C3Ca3Se in P3m1 by r²SCAN => VB1–VB2 splitting 0.00 eV
Br8RaTl2 in C2/m by r2SCAN+rVV10 => VB1–VB2 splitting 0.05 eV
CeCs2Ge3O9 in P6_3/m by r²SCAN => VB1–VB2 splitting 0.00 eV
Br3ClHgRb2 in Immm by r2SCAN+rVV10 => VB1–VB2 splitting 0.24 eV
Cs2PdCl4 (cesium tetrachloropalladate(II)) in P4/mmm by r2SCAN+rVV10 => VB1–VB2 splitting 0.00 eV
AlF6FrMg in Imma by r²SCAN => VB1–VB2 splitting 0.00 eV
BaMgBiH in P3m1 by r2SCAN+rVV10 => VB1–VB2 splitting 0.05 eV
Rb2Te2 in Pbam by r2SCAN+rVV10 => VB1–VB2 splitting 0.23 eV
CaN2Ti in P4/nmm by r²SCAN => VB1–VB2 splitting 0.00 eV
C18H16B2F8N4 in P-1 by r2SCAN+rVV10 => VB1–VB2 splitting 0.33 eV
H6InNO6P2 in P6_3mc by r2SCAN+rVV10 => VB1–VB2 splitting 0.00 eV
C6H4BaN2O5 in P-1 by r2SCAN+rVV10 => VB1–VB2 splitting 0.04 eV
AgAs3O8 in C2/m by r²SCAN => VB1–VB2 splitting 0.61 eV
NaNdS4Si in P2_1/m by r²SCAN => VB1–VB2 splitting 0.07 eV
AlF6Fr2Na in R-3m by r²SCAN => VB1–VB2 splitting 0.00 eV
C15H12ClN3O in P-1 by r2SCAN+rVV10 => VB1–VB2 splitting 0.01 eV
K4S6SiSn in P1 by r2SCAN+rVV10 => VB1–VB2 splitting 0.01 eV
C15H10O2 in P-1 by r2SCAN+rVV10 => VB1–VB2 splitting 0.03 eV
C4H14ClErO9 in C2/c by r2SCAN+rVV10 => VB1–VB2 splitting 0.03 eV
Bi3FO14Se5 in P2_1 by r²SCAN => VB1–VB2 splitting 0.00 eV
HfO5SiSr in C2/c by r²SCAN => VB1–VB2 splitting 0.03 eV
Cl4PbPd in I-4m2 by r2SCAN+rVV10 => VB1–VB2 splitting 0.03 eV
WMoTe2Se2 in P3m1 by r2SCAN+rVV10 => VB1–VB2 splitting 0.10 eV
TaMnIrGa in F-43m by r²SCAN => VB1–VB2 splitting 0.00 eV